DFT-LDA gives neutral V_S in rhombohedral Pd₃In₂S₂ [R3̄m] (28-atom cell, from the pure elements) (remark: doubtful: it includes the strain energy of another functional's geometry) a formation energy of 2.37 eV.
HSE gives neutral Pt_Si (8-fold site) in tetragonal Mg₂Pt₄AlSi₃ [P4̄m2] (40-atom cell, from the pure elements) (remark: doubtful: it includes the strain energy of another functional's geometry) a formation energy of -1.43 eV.
GGA-PBEsol gives a neutral Ba vacancy in Ba2GaNbO6 [P4/mmm] (30-atom cell, from the pure elements) a formation energy of 8.81 eV.
HSE gives a neutral Ga vacancy in ScHfPd4Ga2 [P-6m2] (32-atom cell, from the pure elements) (remark: doubtful: it includes the strain energy of another functional's geometry) a formation energy of 2.37 eV.
r²SCAN gives neutral S_Se in orthorhombic W₃VS₆Se₂ [Imm2] (24-atom cell, from the pure elements) (remark: doubtful: it includes the strain energy of another functional's geometry) a formation energy of -0.53 eV.
r²SCAN-L gives neutral V_Ga (next to 2 As and 2 Sb) in orthorhombic ordered GaP₀.₂₅As₀.₅Sb₀.₂₅ [Amm2] (32-atom cell, from the pure elements) (remark: doubtful: it includes the strain energy of another functional's geometry) a formation energy of 1.85 eV.
GGA-PBEsol gives neutral V_Ni (site 1 of 2) in hexagonal NbNi₂ [P6₃/mmc] (36-atom cell, Ni-rich) a formation energy of 1.90 eV.
GGA-PBEsol gives neutral Pb_U in L12 UPb₃ (32-atom cell, U-rich) (remark: not the ground state) a formation energy of -0.18 eV.
PET-OMAD-S (machine-learned potential) gives neutral V_Sn (site 1 of 2) in tetragonal MgIn₁₂Sn₃ [P4/mmm] (32-atom cell, from the pure elements) (remark: doubtful: it relaxed to a cell whose proportions differ from the given one's by over 8%) a formation energy of 0.38 eV.
HSE predicts that neutral Hᵢ in rhombohedral ScInTe₂ [R3m] (28-atom cell, from the pure elements) (remark: doubtful: it includes the strain energy of another functional's geometry) has a formation energy of 0.57 eV.
GGA-PBEsol predicts that a neutral Ga vacancy (site 2 of 2) in HgGa2Se3Te [P1] (35-atom cell, from the pure elements) has a formation energy of 2.76 eV.
r²SCAN gives a neutral Ta-on-W antisite (next to 3 Mo and 5 W) in TaW4Mo [P-3m1] (36-atom cell, from the pure elements) (remark: doubtful) a formation energy of -0.39 eV.
TM gives neutral V_In in tetragonal Mn₂FeInN [P4/mmm] (30-atom cell, from the pure elements) (remark: doubtful: it includes the strain energy of another functional's geometry) a formation energy of 2.08 eV.
HSE gives neutral Y_Rh (site 2 of 2) in tetragonal Y₄Rh₃Au [P4/mmm] (32-atom cell, from the pure elements) (remark: doubtful: it includes the strain energy of another functional's geometry) a formation energy of 3.92 eV.
PET-OMat-S (machine-learned potential) gives neutral V_Pt (site 1 of 2) in monoclinic ordered BaPt₃Sn₀.₅Ge₀.₅ [C2/m] (30-atom cell, from the pure elements) a formation energy of 0.58 eV.
PET-MAD-S 1.6 (machine-learned potential) predicts that a neutral Ga-on-Al antisite (next to 1 As and 5 P) in GaAl6P3As4 [P-1] (28-atom cell, from the pure elements) has a formation energy of 0.64 eV.
r²SCAN predicts that neutral Co_Hf (site 2 of 2) in rhombohedral ordered Hf₀.₇₅Zr₀.₂₅Co [R3̄m] (32-atom cell, from the pure elements) has a formation energy of 1.43 eV.
HSE predicts that a neutral Ca vacancy in Ca2Pd3AgSb4 [P-4m2] (30-atom cell, from the pure elements) (remark: doubtful: it includes the strain energy of another functional's geometry) has a formation energy of 3.45 eV.
r²SCAN+rVV10 predicts that neutral Pt_Pd (site 1 of 7) in orthorhombic PtPd₁₄Cu [Amm2] (48-atom cell, from the pure elements) has a formation energy of -0.16 eV.
PET-OMAD-S (machine-learned potential) predicts that neutral V_Rh (5-fold site) in tetragonal YRh₂As₂ [P4/nmm] (30-atom cell, from the pure elements) has a formation energy of 0.94 eV.
r²SCAN predicts that neutral V_Zn (site 3 of 4) in monoclinic HgZn₂Te₃ [Pm] (24-atom cell, from the pure elements) has a formation energy of 2.23 eV.
PET-OMAD-S (machine-learned potential) predicts that neutral V_Ir in rhombohedral ZrTa₂Ir₂Ga₂ [R3̄m] (28-atom cell, from the pure elements) has a formation energy of 3.85 eV.
HSE predicts that neutral V_S (site 3 of 3) in hexagonal Gd₃CoAlS₇ [P6₃] (24-atom cell, from the pure elements) (remark: doubtful: it includes the strain energy of another functional's geometry) has a formation energy of 2.07 eV.
MACE-MPA-0 (machine-learned potential) predicts that neutral V_O (5-fold site) in cubic Ca₆TiO₈ [Fm3̄m] (30-atom cell, from the pure elements) has a formation energy of 6.47 eV.
GGA-PBEsol gives neutral V_Zr (6-fold site) in monoclinic Zr₁₀CrSb₄As [C2] (32-atom cell, from the pure elements) a formation energy of 1.18 eV.
r²SCAN+D3(BJ)-ATM gives neutral V_Ga in hexagonal ScAuGa [P6₃/mmc] (36-atom cell, from the pure elements) (remark: doubtful) a formation energy of 1.77 eV.
GGA-PBEsol predicts that neutral V_Cl in tetragonal Cs₂PbCl₂At₂ [I4/mmm] (35-atom cell, from the pure elements) has a formation energy of 3.26 eV.
r²SCAN+D3(BJ) predicts that a neutral O vacancy (next to 1 Hf) in La4HfZrO10 [Amm2] (48-atom cell, from the pure elements) has a formation energy of 6.87 eV.
GGA-PBEsol predicts that a neutral As-on-Mn antisite in ZnMnAsO [P4/nmm] (32-atom cell, from the pure elements) has a formation energy of 1.94 eV.
PET-OMAD-S (machine-learned potential) predicts that neutral Sn_Pt in monoclinic NbSnPt₂S₈ [C2/m] (24-atom cell, from the pure elements) (remark: doubtful: it includes the strain energy of another functional's geometry) has a formation energy of -0.18 eV.
PET-OMat-S (machine-learned potential) predicts that neutral Sn_Si (site 5 of 5) in triclinic ordered Sn₀.₅Si₂.₅Ge₂C [P1] (24-atom cell, from the pure elements) has a formation energy of 0.79 eV.
PET-MAD-S 1.6 (machine-learned potential) gives neutral Rh_Al in hexagonal Hf₃RhCoCuAl₃ [P6̄] (27-atom cell, from the pure elements) a formation energy of -0.02 eV.